Calculations on the [0-11]-oriented step edge, as found on vicinal surfaces inclined toward (100), on the (211) face of Mo (Im-3m) (unreconstructed, monatomic step, from vicinal (833), terrace width 9.9 Å) with RPBE on rescaled PBEsol geometries (remark: the same calculation in r2SCAN+rVV10 missed its lab check; depends on the convention for the terraces' area, here their perpendicular projection) yield a step formation energy per period of 417 meV and a step formation energy per length of 92.9 meV/Å.

Calculations on the surface step with line direction [-12-10] on the (10-10) plane of Ru (P6_3/mmc) (one-layer step derived from non-reconstructed vicinal (40-41), 16.9 Å terraces capped by a narrowly spaced plane pair, energetically preferred edge termination at the PBEsol level, its lowest-coordination site being Ru with 8 nearest neighbors) with LDA on rescaled PBEsol geometries (remark: the same calculation in r2SCAN+rVV10 missed its lab check) yield a step formation energy per period of 274 meV and a step formation energy per length of 102.4 meV/Å.

Calculations on the close-packed ledge of type A, with a fourfold microfacet, on (111)-oriented surfaces of Al (Fm-3m) (unreconstructed, monatomic step, from vicinal (112), terrace width 6.6 Å) with LDA on rescaled PBEsol geometries (remark: the same calculation in r2SCAN+rVV10 missed its lab check; not converged with the slab's thickness or the k-mesh) yield a step formation energy per period of 255 meV and a step formation energy per length of 90.3 meV/Å.

Calculations on the surface step with line direction [1-10] on the (110) plane of RuAl (Pm-3m) (unreconstructed monolayer-high step on vicinal (4 4 -1) with 11.9 Å wide terraces, second most favorable edge termination in PBEsol at the midpoint of the chemical potential range, 7-fold Ru as its least coordinated atom, Al-deficient by 0.5 atoms per step repeat compared with bulk plus terraces) with LDA on rescaled PBEsol geometries (remark: the same calculation in r2SCAN+rVV10 missed its lab check) yield a step formation energy per period (chemical potentials midway between the pure elements' limits) of 1669 meV, a step formation energy per length (chemical potentials midway between the pure elements' limits) of 398.7 meV/Å, a step formation energy per period (Ru-rich, at pure Ru's chemical potential) of 1355 meV and a step formation energy per period (Al-rich, at pure Al's chemical potential) of 1984 meV.

Calculations on the B step edge (close-packed, triangular microfacet) on the (111) face of Ir (Fm-3m) (unreconstructed, monatomic step, from vicinal (331), terrace width 5.5 Å) with r2SCAN+rVV10 on rescaled PBEsol geometries (remark: this method missed its lab check) yield a step formation energy per period of 679 meV and a step formation energy per length of 249.4 meV/Å.

With DFT-PBEsol, we obtain for the surface step with line direction [001] on the (110) plane of NiAl (Pm-3m) (vicinal (430), terrace width = 14.2 Å, step height = 1 layer, unreconstructed, minimum-energy edge termination (PBEsol, midpoint μ), CN_min = 8 (Al), Al excess vs bulk + terraces = 0.5 atoms/period) (remark: the same calculation in r2SCAN+rVV10 missed its lab check) a step formation energy per period (chemical potentials midway between the pure elements' limits) of 289 meV, a step formation energy per length (chemical potentials midway between the pure elements' limits) of 100.8 meV/Å, a step formation energy per period (Ni-rich, at pure Ni's chemical potential) of 628 meV and a step formation energy per period (Al-rich, at pure Al's chemical potential) of -51 meV.

Calculations on the B step edge (close-packed, triangular microfacet) on the (111) face of Al3Sc (L12 structure, unreconstructed, one layer high, from the vicinal (221) surface with terraces 8.3 Å wide, second lowest-energy edge termination in PBEsol at midway chemical potentials, whose least coordinated atom is Al with 7 neighbours, with 0.33 fewer Sc atoms per period than the crystal and its terraces would have) with DFT-PBEsol (remark: the same calculation in r2SCAN+rVV10 missed its lab check) yield a step formation energy per period (chemical potentials midway between the pure elements' limits) of 629 meV, a step formation energy per length (chemical potentials midway between the pure elements' limits) of 109.2 meV/Å, a step formation energy per period (Al-rich, at pure Al's chemical potential) of 315 meV and a step formation energy per period (Sc-rich, at pure Sc's chemical potential) of 943 meV.

With DFT-PBEsol, we obtain for the close-packed ledge of type A, with a fourfold microfacet, on (111)-oriented surfaces of CoSi2 (fluorite structure, unreconstructed, full Si-Co-Si trilayer termination, stoichiometric single-layer step on vicinal (112), terrace width 8.7 Å, second most stable edge in PBEsol at midpoint chemical potentials, lowest-coordinated edge atom 5-fold Si) (remark: the same calculation in r2SCAN+rVV10 missed its lab check) a step formation energy per period of 1223 meV and a step formation energy per length of 325.5 meV/Å.

Calculations on the densely packed steps that alternate between A and B on the (0001) facet of Ti (P6_3/mmc) (unreconstructed monatomic steps, vicinal (01-14) surface, terrace width 5.0 Å, averaged over the two alternating steps) with LDA on rescaled PBEsol geometries (remark: the same calculation in r2SCAN+rVV10 missed its lab check) yield a step formation energy per period of 286 meV and a step formation energy per length of 99.9 meV/Å.

With DFT-PBEsol, we obtain for the surface step with line direction [011] on the (100) plane of Rh (Fm-3m) (unreconstructed, monatomic step, from vicinal (5 -1 1), terrace width 6.7 Å) (remark: the same calculation in r2SCAN+rVV10 missed its lab check) a step formation energy per period of 227 meV and a step formation energy per length of 84.9 meV/Å.

With LDA on rescaled PBEsol geometries, we obtain for the surface step with line direction [011] on the (100) plane of Cu (Fm-3m) (unreconstructed, monatomic step, from vicinal (7 -1 1), terrace width 8.8 Å) (remark: the same calculation in r2SCAN+rVV10 missed its lab check) a step formation energy per period of 175 meV and a step formation energy per length of 70.1 meV/Å.

With DFT-PBEsol, we obtain for the surface step with line direction [1-10] on the (110) plane of Ta (Im-3m) (unreconstructed, monatomic step, from vicinal (9 9 -2), terrace width 14.8 Å) (remark: the same calculation in r2SCAN+rVV10 missed its lab check) a step formation energy per period of 912 meV and a step formation energy per length of 196.5 meV/Å.

With LDA on rescaled PBEsol geometries, we obtain for the step along [3-31] on the (110) surface of WSi2 (C11b structure, unreconstructed, one layer high, from the vicinal (3 2 -3) surface with terraces 5.7 Å wide) (remark: the same calculation in r2SCAN+rVV10 missed its lab check) a step formation energy per period of 1181 meV and a step formation energy per length of 151.2 meV/Å.

Calculations on the B step edge (close-packed, triangular microfacet) on the (111) face of NiSi2 (fluorite structure, unreconstructed, terrace ending in a whole Si-Ni-Si layer, one layer high, from the vicinal (221) surface with terraces 11.0 Å wide, second lowest-energy edge termination in PBEsol at midway chemical potentials, whose least coordinated atom is Ni with 4 neighbours, with 1 fewer Si atom per period than the crystal and its terraces would have) with LDA on rescaled PBEsol geometries (remark: the same calculation in r2SCAN+rVV10 missed its lab check) yield a step formation energy per period (chemical potentials midway between the pure elements' limits) of 944 meV, a step formation energy per length (chemical potentials midway between the pure elements' limits) of 249.1 meV/Å, a step formation energy per period (Ni-rich, at pure Ni's chemical potential) of 599 meV and a step formation energy per period (Si-rich, at pure Si's chemical potential) of 1290 meV.

Calculations on the B step (close-packed, with a triangular microfacet) on the N-ended (111) surface of TiN (Fm-3m) (unreconstructed, one layer high, from the vicinal (221) surface with terraces 8.6 Å wide, second lowest-energy edge termination in PBEsol at midway chemical potentials, whose least coordinated atom is N with 2 neighbours, with 0.33 more N atoms per period than the crystal and its terraces would have) with r2SCAN+rVV10 on rescaled PBEsol geometries (remark: this method missed its lab check; a single point with large forces left, so relaxing it would change the energy; may include a rearrangement that the flat terrace's cell can't make; the unreconstructed terrace may be unstable against steps) yield a step formation energy per period (chemical potentials midway between the pure elements' limits) of 2218 meV, a step formation energy per length (chemical potentials midway between the pure elements' limits) of 740.7 meV/Å, a step formation energy per period (Ti-rich, at pure Ti's chemical potential) of 2900 meV and a step formation energy per period (N-rich, at pure N's chemical potential) of 1536 meV.

Calculations on the surface step with line direction [1-10] on the (110) plane of MoSi2 (C11b structure, unreconstructed, one layer high, from the vicinal (1 1 -1) surface with terraces 7.8 Å wide, lowest-energy edge termination in PBEsol at midway chemical potentials, whose least coordinated atom is Si with 5 neighbours, with 1 more Si atom per period than the crystal and its terraces would have) with r2SCAN+rVV10 on rescaled PBEsol geometries (remark: this method missed its lab check; not converged with the slab's thickness or the k-mesh) yield a step formation energy per period (chemical potentials midway between the pure elements' limits) of 239 meV, a step formation energy per length (chemical potentials midway between the pure elements' limits) of 52.8 meV/Å, a step formation energy per period (Mo-rich, at pure Mo's chemical potential) of 606 meV and a step formation energy per period (Si-rich, at pure Si's chemical potential) of -128 meV.